Computed values

Crystal & Symmetry & System & Theory & Formation enthalpy [eV] \\
\hline
Y2TaNbSi2 & P-4m2 & neutral Y vacancy, 24-atom cell, from the pure elements & SevenNet-l3i5 (machine-learned potential) & 3.39 \\